Calculated properties

At the DFT-r2SCAN level, Hf4AlP (I422) shows a density of electronic states g(E) within roughly 0.2 eV on either side of the Fermi level of 0.337 states/eV per atom, an intraband plasma frequency ω_p (isotropic average) of 2.893 eV, an intraband plasma energy for polarisation parallel to the basal plane of 2.553 eV, an intraband plasma energy for polarisation parallel to the c axis of 3.473 eV, a (ρλ)_avg over directions of 26.24 10⁻¹⁶ Ω m² and a ρλ perpendicular to the c-axis of 34.45 10⁻¹⁶ Ω m².
According to OFR2, AlB2-type HfB2 (P6/mmm) (+2.25% biaxial strain in the (10-10) plane) has a density of electronic states g(E) within roughly 0.2 eV on either side of the Fermi level of 0.097 states/eV per atom, an energy difference ΔE with respect to the unstrained lattice of 17.85 meV per atom and a mean in-plane normal stress in the tension-positive convention of 12.75 GPa.
At the DFT-r2SCAN level, C1 Si7 (R3m) shows a density of electronic states g(E) within roughly 0.2 eV on either side of the Fermi level of 0.038 states/eV per atom.
According to DFT-HSE06, P1 Pd2 Si1 Sr1 (I4mm) has a density of electronic states g(E) within roughly 0.2 eV on either side of the Fermi level of 0.332 states/eV per atom, a G_Hill of 46.93 GPa, a VRH Young's modulus of 123.3 GPa, a single-crystal elastic constant C11 of 172.7 GPa, a single-crystal elastic constant C12 of 51.91 GPa and a single-crystal elastic constant C13 of 94.80 GPa.
According to vdW-DF3-opt1, Ta2ZrMoP4 (P3m1) has a density of electronic states g(E) within roughly 0.2 eV on either side of the Fermi level of 0.314 states/eV per atom.
At the PBEsol+SOC level, Au5 Pd1 (R32) shows a density of electronic states g(E) within roughly 0.2 eV on either side of the Fermi level of 0.341 states/eV per atom.
At the PBEsol+D3(BJ) level, Li3 Te2 (P-3m1) shows a density of electronic states g(E) within roughly 0.2 eV on either side of the Fermi level of 0.486 states/eV per atom.
At the DFT-PBEsol level, Ga1 Ni6 Ta1 (P-6m2) shows a density of electronic states g(E) within roughly 0.2 eV on either side of the Fermi level of 0.440 states/eV per atom, a G_Hill of 86.35 GPa, a VRH Young's modulus of 229.8 GPa, a single-crystal elastic constant C11 of 364.0 GPa, a single-crystal elastic constant C12 of 168.5 GPa and a single-crystal elastic constant C13 of 143.2 GPa.
According to DFT-r2SCAN, Mo1 Ta7 (Cmmm) (-2.4% (010) biaxial strain, out-of-plane dimension fixed) has a density of electronic states g(E) within roughly 0.2 eV on either side of the Fermi level of 1.075 states/eV per atom, an energy difference ΔE with respect to the unstrained lattice of 31.06 meV per atom and a mean in-plane normal stress in the tension-positive convention of -12.40 GPa.
At the rev-vdW-DF2 level, Cu2IrAg (Pmmm) shows a density of electronic states g(E) within roughly 0.2 eV on either side of the Fermi level of 0.894 states/eV per atom and a mean magnitude of the group velocity on the Fermi surface of 3.551 10⁵ m/s.
According to DFT-r2SCAN, ordered Sn0.375Ge0.375Si0.25 (P3m1) has a density of electronic states g(E) within roughly 0.2 eV on either side of the Fermi level of 0.032 states/eV per atom.
At the DFT-r2SCAN level, Al1 Ca1 Ga1 In2 (I-4m2) shows a density of electronic states g(E) within roughly 0.2 eV on either side of the Fermi level of 0.222 states/eV per atom, an intraband plasma frequency ω_p (isotropic average) of 4.376 eV, an intraband plasma energy for polarisation parallel to the basal plane of 5.078 eV, an intraband plasma energy for polarisation parallel to the c axis of 2.421 eV, a (ρλ)_avg over directions of 24.00 10⁻¹⁶ Ω m² and a ρλ perpendicular to the c-axis of 18.25 10⁻¹⁶ Ω m².